compound, space group, system, theory, remark, "electron-wind coefficient K, the wind's effective charge times the resistivity (negative if pushed along the electron flow) (current along the jump) [μΩ cm]"
Ta, Im-3m, "vacancy-mediated jump of one Ru solute atom into an adjacent vacant Ta site, 2.86 Å jump with fractional vector 0.5, 0.5, 0.5", RPBE + a wind-force scattering model, the same calculation in r2SCAN missed its lab check; its sign is often wrong in transition metals, 90